Calculated properties

Formula; Space group; Case; Functional; Remark; Result
AlAs; F-43m; under uniaxial tension along [221], all other stress components relaxed; DFT (r2SCAN); -; "transverse strain (perpendicular to the load and to [1-10], at 15% tensile strain) -5.6 %; transverse strain (perpendicular to the load and to [1-10], at 17.5% tensile strain) -6.5 %; transverse strain (perpendicular to the load and to [1-10], at 20% tensile strain) -7.3 %; transverse strain (perpendicular to the load and to [1-10], at 22.5% tensile strain) -7.9 %"
NbN; Fm-3m; under uniaxial compression along [111], all other stress components relaxed; DFT (r2SCAN); in r2SCAN the structure is unstable, or nearly so, even before it's strained; transverse strain (perpendicular to the load and to [1-10], at 20% compressive strain) 9.5 %
RuO2; P42/mnm; rutile-type structure, uniaxial tension along [001], other stresses relaxed; DFT (r2SCAN); past the first instability in r2SCAN; "transverse strain (perpendicular to the load and to [100], at 15% tensile strain) -3.5 %; transverse strain (perpendicular to the load and to [100], at 17.5% tensile strain) -3.8 %; transverse strain (perpendicular to the load and to [100], at 20% tensile strain) -4.1 %; transverse strain (perpendicular to the load and to [100], at 21.2% tensile strain) -4.2 %; transverse strain (perpendicular to the load and to [100], at 22.5% tensile strain) -4.3 %; transverse strain (perpendicular to the load and to [100], at 23.8% tensile strain) -4.4 %"